Calculated properties

formula & space group & method & average volume per atom [Å^3/atom] \\
\hline
ordered MgBr$_{1.5}$I$_{0.5}$ & P-6m2, #187 & DFT (LDA) & 31 \\